First-principles data

When NiAg5 (Cmmm) (+0.75% biaxial strain in the (001) plane) is calculated with r2SCAN, the computed electronic band gap is 0.00 eV.